{"formula": "MnPd6In", "sg": "P4/mmm", "xc": "MS-B86bl", "net magnetic moment [μB per atom]": 0.6}
{"formula": "tetragonal La3SnC2", "sg": "No. 139", "xc": "SOGGA11", "volume [Å³ per atom]": 24}
{"formula": "WInCl6", "sg": "F-43m", "xc": "r²SCAN", "formation energy [eV per atom]": -1.0}
{"formula": "cubic CsGaCl3", "sg": "No. 221", "xc": "optB86b-vdW", "volume [Å³ per atom]": 27}
{"formula": "tetragonal CoPtNiGa", "sg": "No. 129", "xc": "HSE", "remark": "doubtful: it relaxed to a cell whose proportions differ from the given one's by over 8%", "formation energy [eV per atom]": -0.5}
{"formula": "HfTiNi2Ge4", "sg": "P4mm", "xc": "HSE", "elastic constant C33 [GPa]": 197.1, "elastic constant C44 [GPa]": 87.21, "Poisson's ratio (Hill average)": 0.278, "longitudinal speed of sound in a polycrystal [km/s]": 5.076, "transverse speed of sound in a polycrystal [km/s]": 2.813, "elastic Debye temperature [K]": 377.3}
{"formula": "orthorhombic TaW3Cu2", "sg": "No. 65", "case": "ε_[010] = +1.5%, uniaxial", "xc": "GGA-PBEsol", "density of states within about 0.2 eV of the Fermi level [states/eV per atom]": 0.672, "energy relative to the unstrained cell [meV/atom]": 2.603, "uniaxial stress, positive in tension [GPa]": 3.904}
{"formula": "tetragonal In3N2As", "sg": "No. 119", "xc": "GGA-PBEsol", "volume [Å³ per atom]": 19}
{"formula": "tetragonal Ba2GdSbO6", "sg": "No. 123", "case": "ordered P4/mmm structure with 67% unlike-atom pairs", "xc": "HSE", "largest spin moment on one atom [μB]": 6.825}
{"formula": "ScCuPb", "sg": "P63mc", "xc": "GGA-PBEsol", "elastic constant C33 [GPa]": 123.3, "elastic constant C44 [GPa]": 58.98, "Poisson's ratio (Hill average)": 0.251, "longitudinal speed of sound in a polycrystal [km/s]": 4.147, "transverse speed of sound in a polycrystal [km/s]": 2.391, "elastic Debye temperature [K]": 293.7}
{"formula": "tetragonal Au5Cu3", "sg": "No. 123", "xc": "r2SCAN+SOC", "density of states within about 0.2 eV of the Fermi level [states/eV per atom]": 0.260}
{"formula": "tetragonal Co5Ni3", "sg": "No. 119", "xc": "GGA-PBEsol", "lattice constant a [Å]": 3.479, "lattice constant c [Å]": 13.75, "density [g/cm³]": 9.398, "mean distance to the nearest neighbour [Å]": 2.437}